First-principles data

[r²SCAN] HfTa5C5 [C2/m], dilute solid solution of lanthanum: ΔH_sol(La) = 2.67 eV, La solution enthalpy at saturation = 2.67 eV, change in supercell volume due to one La atom = 14.0 Å3
[r²SCAN] Zr2Co3Ga [P6_3/mmc], dilute solid solution of lanthanum: ΔH_sol(La) = 0.92 eV, La solution enthalpy at saturation = 1.40 eV, change in supercell volume due to one La atom = 8.5 Å3
[r²SCAN] Nb3C [Pmmn], dilute solid solution of lanthanum: ΔH_sol(La) = 2.34 eV, La solution enthalpy at saturation = 2.34 eV, change in supercell volume due to one La atom = 9.8 Å3